At the PBEsol level, CsPbIClBr in Pmmm, no. 47 shows an enthalpy of mixing ΔH_mix from the P4/mmm end members CsPbCl2Br and CsPbI2Br of 5.765 meV atom⁻¹.